Calculated properties

Formula; System; Theory; Remark; log10(k_1/s⁻¹), forward step, T = 200 °C; log10(k_1/s⁻¹), forward step, T = 300 °C; log10(k_1/s⁻¹), forward step, T = 400 °C; log10 of the reactive sticking probability at 300 °C
the reaction Rh(cod)(Cp)* → Rh(cyclo[CH2CH2CHCHCH2CHCHCH])(Cp)* + H* on Rh(100); cod: 1,5-cyclooctadiene; harmonic transition-state theory on rev-vdW-DF2; this method missed its lab check on barriers; 2.9; 4.6; 5.9; 0.0